First-principles data

We ran PBEsol on r2SCAN+rVV10 geometries on TiO<sub>2</sub> in the rutile structure with La on 2 of the Ti sites and 1 O site left vacant in 8 formula units (lowest-energy ordering identified, epitaxial (110) film strained biaxially by -2%, P1, parent rutile axes with a ≤ b) (remark: not checked against measurements; the rutile cell is probably only metastable; the rutile cell is partly reconstructed; for one orientation of the dopants) and found that its mean O Born charge Z* parallel to a is -2.48 e, its mean Born effective charge Z*<sub>bb</sub> of O is -2.52 e and its avg. O Born effective charge (BEC, cc component) is -2.82 e.

We ran PBEsol on r2SCAN+rVV10 geometries on rock-salt MgO with 2 Be for Mg in 16 formula units (one quasi-random cell, (001) film clamped to the lattice of VN, space group P1, pseudocubic axes a ≤ b) (remark: not checked against measurements) and found that its mean O Born charge Z* parallel to a is -1.95 e, its mean Born effective charge Z*<sub>bb</sub> of O is -1.96 e and its avg. O Born effective charge (BEC, cc component) is -1.97 e.

When a (001)-oriented rock-salt MgO/BeO superlattice (repeat unit of 1 then 1 cation layers, unstressed, symmetry P21, pseudocubic cell with b ≥ a) is calculated with PBEsol on r2SCAN+rVV10 geometries (remark: not checked against measurements; the rock-salt cell is probably only metastable), the mean O Born charge Z* parallel to a is -1.92 e, the mean Born effective charge Z*<sub>bb</sub> of O is -1.76 e and the avg. O Born effective charge (BEC, cc component) is -1.89 e.

When zirconium-alloyed rutile TiO<sub>2</sub> containing 1 Zr in place of Ti per 8 formula units ((001)-oriented film under -2% epitaxial strain, C2/m symmetry, axes of the ideal rutile cell, a ≤ b) is calculated with PBEsol on r2SCAN+rVV10 geometries (remark: not checked against measurements), the mean O Born charge Z* parallel to a is -3.13 e, the mean Born effective charge Z*<sub>bb</sub> of O is -3.13 e and the avg. O Born effective charge (BEC, cc component) is -3.66 e.

We ran PBEsol on r2SCAN+rVV10 geometries on BaZrO<sub>3</sub> crystallized in a perovskite lattice (epitaxial (001) film, -1% in-plane biaxial strain, I4/mcm symmetry, axes a<sub>pc</sub> ≤ b<sub>pc</sub>) (remark: not checked against measurements) and found that its mean O Born charge Z* parallel to a is -2.96 e, its mean Born effective charge Z*<sub>bb</sub> of O is -2.96 e and its avg. O Born effective charge (BEC, cc component) is -2.93 e.

We ran PBEsol on r2SCAN+rVV10 geometries on SrZrO<sub>3</sub> crystallized in a perovskite lattice (epitaxial (110) film, 0% in-plane biaxial strain, P-1 symmetry, axes a<sub>pc</sub> ≤ b<sub>pc</sub>) (remark: not checked against measurements) and found that its mean O Born charge Z* parallel to a is -2.80 e, its mean Born effective charge Z*<sub>bb</sub> of O is -2.82 e and its avg. O Born effective charge (BEC, cc component) is -2.82 e.

When TiO<sub>2</sub> in the rutile structure with Ga on 2 of the Ti sites and 1 O site left vacant in 8 formula units (lowest-energy configuration found, (110) film under -2% biaxial strain, space group Cm, ideal rutile axes with a ≤ b) is calculated with PBEsol on r2SCAN+rVV10 geometries (remark: not checked against measurements; for one orientation of the dopants), the mean O Born charge Z* parallel to a is -2.70 e, the mean Born effective charge Z*<sub>bb</sub> of O is -2.70 e and the avg. O Born effective charge (BEC, cc component) is -3.10 e.

When CaTiO<sub>3</sub> crystallized in a perovskite lattice (biaxially strained (111) film, ε = -2%, space group P21/c, pseudo-cubic frame with a ≤ b ≤ c) is calculated with PBEsol on r2SCAN+rVV10 geometries (remark: not checked against measurements), the mean O Born charge Z* parallel to a is -3.15 e, the mean Born effective charge Z*<sub>bb</sub> of O is -3.12 e and the avg. O Born effective charge (BEC, cc component) is -3.12 e.

We ran PBEsol on r2SCAN+rVV10 geometries on tin-alloyed rutile TiO<sub>2</sub> containing 1 Sn in place of Ti per 8 formula units ((001)-oriented film under 0% epitaxial strain, C2/m symmetry, axes of the ideal rutile cell, a ≤ b) (remark: not checked against measurements) and found that its mean O Born charge Z* parallel to a is -2.95 e, its mean Born effective charge Z*<sub>bb</sub> of O is -2.95 e and its avg. O Born effective charge (BEC, cc component) is -3.56 e.

We ran PBEsol on r2SCAN+rVV10 geometries on germanium-alloyed rutile TiO<sub>2</sub> containing 7 Ge in place of Ti per 8 formula units (one quasi-random cell, stress-free, space group Immm, the ideal rutile cell's axes a ≤ b) (remark: not checked against measurements) and found that its mean O Born charge Z* parallel to a is -2.18 e, its mean Born effective charge Z*<sub>bb</sub> of O is -2.18 e and its avg. O Born effective charge (BEC, cc component) is -2.39 e.

We ran PBEsol on r2SCAN+rVV10 geometries on BaSnO<sub>3</sub> crystallized in a perovskite lattice ((110) film at 0% biaxial strain, space group Pm-3m, pseudocubic axes a ≤ b) (remark: not checked against measurements) and found that its mean O Born charge Z* parallel to a is -2.41 e, its mean Born effective charge Z*<sub>bb</sub> of O is -2.40 e and its avg. O Born effective charge (BEC, cc component) is -2.41 e.

When Ruddlesden-Popper Ca2HfO4 ((001) film at -2% biaxial strain, space group Pbca, the ideal Ruddlesden-Popper cell's axes a ≤ b) is calculated with PBEsol on r2SCAN+rVV10 geometries (remark: not checked against measurements), the mean O Born charge Z* parallel to a is -2.55 e, the mean Born effective charge Z*<sub>bb</sub> of O is -2.55 e and the avg. O Born effective charge (BEC, cc component) is -2.47 e.

When a (001)-oriented rock-salt MgO/BeO superlattice (repeat unit of 3 then 1 cation layers, unstressed, symmetry P21, pseudocubic cell with b ≥ a) is calculated with PBEsol on r2SCAN+rVV10 geometries (remark: not checked against measurements; functionals give different space groups), the mean O Born charge Z* parallel to a is -1.90 e, the mean Born effective charge Z*<sub>bb</sub> of O is -1.95 e and the avg. O Born effective charge (BEC, cc component) is -1.99 e.

When Sr<sub>2</sub>TiO<sub>4</sub>:La,Al (RP structure, 1 La_Sr and 1 Al_Ti per 4 f.u.) (lowest arrangement found, stress-free, space group Pmm2, the ideal Ruddlesden-Popper cell's axes a ≤ b) is calculated with PBEsol on r2SCAN+rVV10 geometries (remark: not checked against measurements), the mean O Born charge Z* parallel to a is -2.76 e, the mean Born effective charge Z*<sub>bb</sub> of O is -2.76 e and the avg. O Born effective charge (BEC, cc component) is -2.58 e.

When KTaO<sub>3</sub> crystallized in a perovskite lattice (epitaxial (001) film, -1% in-plane biaxial strain, P4mm symmetry, axes a<sub>pc</sub> ≤ b<sub>pc</sub>) is calculated with PBEsol on r2SCAN+rVV10 geometries (remark: not checked against measurements), the mean O Born charge Z* parallel to a is -3.29 e, the mean Born effective charge Z*<sub>bb</sub> of O is -3.29 e and the avg. O Born effective charge (BEC, cc component) is -3.18 e.

When a (100)-oriented anatase TiO<sub>2</sub>/SiO<sub>2</sub> superlattice (1 and 1 cation planes in turn, stress-free, space group P21/m, the ideal anatase cell's axes) is calculated with PBEsol on r2SCAN+rVV10 geometries (remark: not checked against measurements), the mean O Born charge Z* parallel to a is -2.32 e, the mean Born effective charge Z*<sub>bb</sub> of O is -2.43 e and the avg. O Born effective charge (BEC, cc component) is -2.10 e.